step Ru(acac)2(CO)₂* → Ru(acac)(CO)₂* + acac* on an Ru(0001) slab carrying 5.7 preadsorbed CO per nm², 1.59 nm² cell, acac: acetylacetonate by optB88-vdW//rev-vdW-DF2 (remark: the same calculation in rev-vdW-DF2 missed its lab check on clean surfaces' barriers; a lower path may have been missed; DFT didn't follow the whole path) -> activation energy (E_a) relative to the adsorbed reactant state 0.91 eV
the reaction CH3OH* → CH2OH* + H* on Mo(110) precovered with 10.7 O per nm², 1.12 nm² cell by r2SCAN+rVV10//rev-vdW-DF2 (remark: the same calculation in rev-vdW-DF2 missed its lab check on clean surfaces' barriers; the layer has a lower arrangement that the search missed) -> activation energy (E_a) relative to the adsorbed reactant state 1.21 eV, TS energy shift, covered minus clean surface, gas-referenced 0.26 eV
the reaction Ir(C2H4)2(acac)* → Ir(CH3C(O)CC(CH3)O)(C2H4)2* + H* on Ir(211) precovered with 7.7 O per nm², 1.82 nm² cell, acac: acetylacetonate by r2SCAN+rVV10//rev-vdW-DF2 (remark: the same calculation in rev-vdW-DF2 missed its lab check on clean surfaces' barriers) -> activation energy (E_a) relative to the adsorbed reactant state 1.49 eV, transition-state energy referenced to the vapour-phase reactant -1.23 eV, TS energy shift, covered minus clean surface, gas-referenced 1.75 eV
dissociation of adsorbed HCOOH to adsorbed HCO and OH on the Rh(211) surface with CH₂CHCH₂ preadsorbed at a coverage of 2.8 nm⁻², supercell area of 1.07 nm² by optB88-vdW//rev-vdW-DF2 (remark: the same calculation in rev-vdW-DF2 missed its lab check on clean surfaces' barriers; the layer rearranges into a higher form than its reference, and a lower one may exist) -> activation energy (E_a) relative to the adsorbed reactant state 0.50 eV, TS energy shift, covered minus clean surface, gas-referenced 0.23 eV